First-principles data

Formula, Space group, Functional, Remark, La2ScAlO6–Bi2ScAlO6 mixing energy (I4/m endmembers as reference) [meV per atom]
LaBiScAlO6, I-4, PBEsol, doubtful: the cell and its end members may not have kept one structure, -1.736